Simulation summary

Crystal; Case; Theory; Remark; Initial-state ΔBE(O 1s) vs. the O mean in the defect-free film [eV]; O 1s binding energy shift in the initial-state approximation, relative to the same atom without the defect [eV]
amorphous In-Zn mixed oxide with a molar In-to-Zn ratio of 2:1; "O atom (bonded to 3 In and 1 Zn; 3.36 Å from the defect) at interstitial H (charge +1; as a hydroxyl; nearest metals Zn at 2.5 Å, In at 2.6 Å, In at 2.6 Å, Zn at 2.7 Å and In at 2.8 Å)"; DFT (r2SCAN); "not checked against measurements; a learned potential made the glass; without the cell's charged background, about 0.2 eV higher per unit of positive charge; with the core hole its sign may differ"; 0.41; 0.03